PBE run on orthorhombic In₂Ga₂AlN₅ [C222₁, no. 20], +1% [010] uniaxial strain finished: conduction-band effective mass = 0.10 mₑ
r2SCAN run on orthorhombic SnSi₂Ge₃ [Imm2, no. 44], -1% [001] uniaxial strain finished: volume per atom = 23.4 Å³ per atom